Compound & Symmetry & System & Functional & Electron affinity [eV] \\
\hline
(010) CaSc$_2$ZrO$_6$ surface & P2$_1$/c & 5.1 Å thick film & PBE & 1.72 \\
(11$\bar{2}$0) CuPt-ordered InP$_{0.5}$As$_{0.5}$ surface & - & 4.2 Å thick film & PBEsol & 3.64 \\